Computed values

Crystal, Case, Functional, Remark, Stable charge state q at EF = EV (amorphous In2O3) [e], Charge state of lowest formation energy at the conduction band minimum of amorphous In2O3 [e]
"Ge substituting for In, with H added, near the a-HfO2/a-In2O3 interface", "3.1 Å deep in a-In2O3, measured from interface 1", TASK, one site in one model; shallow levels aren't counted, 4, 2